DFT results

When KAgGeS$_{3}$ [#7] is calculated with revTPSS, the total magnetic moment per atom is 0.0 μ_B/atom.
When indium gallium carbide (In$_{2}$GaC) [#14] is calculated with r²SCAN, the crystallographic density D$_{x}$ is 5.98 g/cm^3, the atomisation energy per atom is 3.76 eV/atom and the Fermi-level density of states is 0.29 per eV per atom.